Simulation summary

With PBEsol, we obtain for a Bi_Si center in Ag₂FeSiS₄ [Pc, no. 7] (1 in 4) an energy of substitution of 1.86 eV.

Calculations on Rb substituting for Cs (14-fold site) in Cs5CuAs2 [R-3m] (1 in 20) with optPBE-vdW yield a calculated maximum gap around the Fermi energy of 0.632 eV and a calculated highest occupied to lowest unoccupied eigenvalue gap of 0.632 eV.